Simulation summary

compound; symmetry; functional; remark; alloy formation enthalpy from the I-4 parent compounds MgCdGe2As4 and MgCdGe2Bi4 [meV/atom]
MgCdGe2BiAs3; P1; HSE06; doubtful: it includes the strain energy of another functional's geometry; 21.78